Computed values

crystal & space group & system & functional & remark & net magnetic moment [μB per atom] \\
\hline
ScTa4Fe5 & P4/mmm & (101) surface, 8.9 Å film & HISS & - & 0.7 \\
(001) Al2O5V surface & Cmcm & film thickness 9.6 Å & r²SCAN+D3(BJ)-ATM & - & 0.1 \\
TiCrMnAl & F-43m & - & r²SCAN+rVV10 & doubtful & 1.0 \\
GaHf3MnSb2Zr2 & Amm2 & - & DFT-HSE06 & - & 0.4 \\